## quartz (silica) in P3221, F-for-O substitution complexed with a S-for-O substitution, charge 0, spin 1/2, about C1 symmetry, nucleus: O with 2 Si at 1.60 to 1.61 Å, 2.97 Å from the atom with the most spin
HSE results
remark: this charge is never the stable one
integrated p spin density inside the atomic PAW sphere: 0.030 electrons